Task: estimate the DFT-PBE result for InGa2Al3N6 [P3m1].
Answer: hole mass (harmonic mean over directions) 0.735 m_e

Task: estimate the GFN1-xTB (tight binding) result for Si2GeN4 [P21/m] (+1.2% biaxial strain in the (100) plane).
Answer: hole mass (harmonic mean over directions) 2.136 m_e, energy relative to the unstrained cell 3.253 meV/atom and mean in-plane stress, positive in tension 3.673 GPa

Task: estimate the DFT-r2SCAN result for Ta2O5 [Cm] (+3% shear strain between [010] and [001]) (remark: doubtful).
Answer: hole mass (harmonic mean over directions) 2.282 m_e

Task: estimate the DFT-PBE result for monoclinic GaAl₂InPAs₃ [Pm] (+1.5% biaxial strain in the (001) plane) (remark: doubtful).
Answer: hole mass (harmonic mean over directions) 0.131 m_e

Task: estimate the DFT-PBEsol result for rhombohedral GaBP₂ [R3m].
Answer: hole mass (harmonic mean over directions) 0.265 m_e

Q: What does vdW-DF-C09 give for tetragonal Cs₂SiCl₂F₄ [I4/mmm] (-1% biaxial strain in the (110) plane)?
A: The hole mass (harmonic mean over directions) is 1.758 m_e, the energy relative to the unstrained cell is 0.515 meV/atom and the mean in-plane stress, positive in tension is -0.412 GPa.

Q: What does DFT-PBE give for Ca2SbTaO6 [I4/m] (at 4 GPa)?
A: The hole mass (harmonic mean over directions) is 0.375 m_e.

Task: estimate the DFT-PBEsol result for beta-Y2Si2O7 [C2/m] (+1.5% biaxial strain in the (001) plane) (remark: doubtful).
Answer: hole mass (harmonic mean over directions) 2.317 m_e

Q: What does DFT-r2SCAN give for YSc2Al3N6 [Cm]?
A: The hole mass (harmonic mean over directions) is 0.488 m_e.

Task: estimate the PBE+U+D3(BJ) result for rhombohedral Cu₃AgO₂ [R3̄m] (remark: doubtful: the gap is so narrow that the bands may be inverted).
Answer: hole mass (harmonic mean over directions) 0.557 m_e

Task: estimate the DFT-r2SCAN result for Cd2SnGeO6 [R3].
Answer: hole mass (harmonic mean over directions) 2.035 m_e

Task: estimate the DFT-PBE result for rhombohedral Pb₈S₆SeTe [R3̄m] (-1.5% uniaxial strain along [0001]).
Answer: hole mass (harmonic mean over directions) 0.144 m_e, energy relative to the unstrained cell 1.002 meV/atom and uniaxial stress, positive in tension -0.726 GPa

Q: What does rVV10 give for tetragonal Ga₂InP₃ [I4̄m2]?
A: The hole mass (harmonic mean over directions) is 0.171 m_e.

Q: What does DFT-PBEsol give for rhombohedral V₂Sr₃O₈ [R3̄m] (+2.4% uniaxial strain along [0001]) (remark: doubtful)?
A: The hole mass (harmonic mean over directions) is 2.094 m_e.

Task: estimate the LAK result for cubic Sn₃SiC₄ [P4̄3m] (+1.6% biaxial strain in the (001) plane).
Answer: hole mass (harmonic mean over directions) 0.475 m_e, energy relative to the unstrained cell 6.231 meV/atom and mean in-plane stress, positive in tension 4.157 GPa

Q: What does RPBE give for monoclinic GaSc₅N₆ [P2/m] (on the lattice of Sc5InN6)?
A: The hole mass (harmonic mean over directions) is 0.389 m_e.

Q: What does r2SCAN+D3(BJ) give for demicheleite-(Br) (BiSBr) (+2.25% uniaxial strain along [010], other dimensions held)?
A: The hole mass (harmonic mean over directions) is 0.883 m_e, the energy relative to the unstrained cell is 2.620 meV/atom and the uniaxial stress, positive in tension is 1.424 GPa.

Q: What does DFT-PBE give for cubic perovskite YAlO3 [Pm-3m]?
A: The hole mass (harmonic mean over directions) is 0.748 m_e.

Q: What does DFT-PBEsol give for GaAlP2 [R3m] (+3.6% shear strain between [0001] and [1-100])?
A: The hole mass (harmonic mean over directions) is 0.275 m_e, the energy relative to the unstrained cell is 3.203 meV/atom and the shear stress is 1.373 GPa.

Task: estimate the DFT-PBE result for LiMoP2O8 [P21/c] (remark: doubtful: the gap is so narrow that the bands may be inverted).
Answer: hole mass (harmonic mean over directions) 2.533 m_e

Task: estimate the DFT (LDA) result for trigonal In₄SeS₃ [P3m1].
Answer: hole mass (harmonic mean over directions) 0.192 m_e

Q: What does DFT-PBE give for tetragonal TiLu₂MgO₆ [P4/mmm]?
A: The hole mass (harmonic mean over directions) is 1.239 m_e.

Task: estimate the PBE+D3 result for orthorhombic SnSi₃O₈ [Imm2].
Answer: hole mass (harmonic mean over directions) 1.426 m_e

Q: What does DFT-PBEsol give for 15R-ZnS [R3m] (+1.12% shear strain between [1-100] and [0001])?
A: The hole mass (harmonic mean over directions) is 0.389 m_e, the energy relative to the unstrained cell is 0.225 meV/atom and the shear stress is 0.332 GPa.
Measurements on unstrained ZnS (phase not stated) find a hole mass of 0.58 m_e (300 K, zincblende and wurtzite not distinguished).

Task: estimate the DFT-r2SCAN result for Sc2LuAlO6 [P-6m2] (at 1.5 GPa).
Answer: hole mass (harmonic mean over directions) 1.347 m_e

Q: What does DFT-r2SCAN give for trigonal TiSnS₄ [P3m1] (on the lattice of SnGeS4)?
A: The hole mass (harmonic mean over directions) is 0.278 m_e.

Q: What does DFT (LDA) give for trigonal GeSc₄Te₇ [P3̄m1]?
A: The hole mass (harmonic mean over directions) is 0.389 m_e.

Task: estimate the TASK result for half-Heusler CoZrAs.
Answer: hole mass (harmonic mean over directions) 0.998 m_e

Q: What does DFT-r2SCAN give for trigonal Sc₅BN₆ [P3m1] (remark: doubtful)?
A: The hole mass (harmonic mean over directions) is 3.098 m_e.

Task: estimate the PBE+D3(BJ) result for SnGe5N8 [R-3m] (-1.6% biaxial strain in the (11-20) plane) (remark: doubtful).
Answer: hole mass (harmonic mean over directions) 1.000 m_e

Task: estimate the PBE+D3(BJ) result for trigonal MgB₂Cl₈ [P3̄m1] (remark: doubtful).
Answer: hole mass (harmonic mean over directions) 3.226 m_e

Q: What does DFT-PBEsol give for tetragonal Sn₂LaKO₆ [P4/mmm] (-3% uniaxial strain along [001]) (remark: doubtful)?
A: The hole mass (harmonic mean over directions) is 1.781 m_e.